The Pd_In defect in bixbyite indium(III) oxide (charge 0, spin 1/2, on the In site with 6 O at a mean 2.18 Å, about Ci symmetry, nucleus: In with 6 O at 2.13 to 2.23 Å, 3.32 Å from the atom with the most spin, mean of 2 alike) was studied in DD-PBE0 on HSE06 geometries (remark: rough, as it's sensitive to the k-mesh; the isotropic part lacks core polarization), where its indium-115 isotropic HFC constant equals -10.1 MHz and its anisotropic ¹¹⁵In hyperfine interaction constant b (A∥ = a + 2b) equals 0.22 MHz.